Simulation summary

Formula & Symmetry & Functional & E$_{form}$ [eV atom⁻¹] \\
\hline
ordered AlP$_{0.4}$Sb$_{0.6}$ & R3m & GGA-PBEsol & -0.23 \\
ordered In$_{0.2}$Al$_{0.8}$N & R3m & MS0 & -1.14 \\
InGa3P4 & P3m1 & GGA-PBEsol & -0.32 \\
Al4AsSb3 & Amm2 & MS-PBEl & -0.26 \\